Calculated properties

Within GGA-PBEsol, InScAl4N6 [Cm] is found to have a ⟨d⟩ from the Sc site to its 4 NNs of 2.064 Å. Within GGA-PBEsol, Sc₂Cu₂S₃Se [C2, no. 5] is found to have a ⟨d⟩ from the Sc site to its 4 NNs of 2.469 Å. Within GGA-PBE, indium scandium aluminum nitride (InScAl₂N₄) [Pm, no. 6] is found to have a ⟨d⟩ from the Sc site to its 4 NNs of 2.099 Å.